HgMoO4 (space group C2/c) (+2.4% uniaxial strain along [100]) was studied in mTASK, where its calculated band gap equals 2.90 eV.

Within DFT-LDA, Au₂CdSiSeTe₃ (space group No. 8) (remark: doubtful: the gap is so narrow that the bands may be crossed or inverted) is found to have a calculated band gap of 0.11 eV.

W₂Pt₃ (space group No. 139) was studied in OFR2, where its calculated band gap equals 0.00 eV.

BaLa2Co (space group R3m) was studied in HSE, where its calculated band gap equals 0.00 eV.

In₄AlPAs₄ (space group No. 44) (under an applied pressure of 3 GPa) was studied in DD-PBE0, where its calculated band gap equals 0.93 eV.

Within LDA+SOC, Sr₄AuGa (space group No. 123) is found to have a calculated band gap of 0.00 eV.

KAuTe₂ (space group No. 127) was studied in M08-SO, where its calculated band gap equals 2.79 eV.

Al₅N₃P₂ (space group No. 160) was studied in HISS (remark: doubtful), where its calculated band gap equals 0.47 eV.